DFT results

- orthorhombic intermetallic TaVCo10Cu4 (space group Cmmm, no. 65): r²SCAN (remark: doubtful) Ta–neighbour distance averaged over the 12 closest atoms 2.556 Å
- TaV2Ni6Zn3 (space group Cmmm): r²SCAN Ta–neighbour distance averaged over the 12 closest atoms 2.627 Å
- triclinic Mg3Sn3TaZn3Zr2 (space group P-1, no. 2): GGA-PBEsol Ta–neighbour distance averaged over the 12 closest atoms 2.956 Å
- orthorhombic intermetallic Ta3Ti2Tl3 (space group Amm2, no. 38): GGA-PBEsol Ta–neighbour distance averaged over the 12 closest atoms 2.988 Å
- monoclinic intermetallic TaTiNi10 (space group C2/m, no. 12): r²SCAN Ta–neighbour distance averaged over the 12 closest atoms 2.534 Å, Ti–neighbour distance averaged over the 12 closest atoms 2.524 Å
- TaCrFe2Ir12 (space group Pmm2): r²SCAN (remark: not the ground state) Ta–neighbour distance averaged over the 12 closest atoms 2.737 Å
- orthorhombic intermetallic TaNbPt4Al10 (space group Cmmm, no. 65): r²SCAN Ta–neighbour distance averaged over the 12 closest atoms 2.853 Å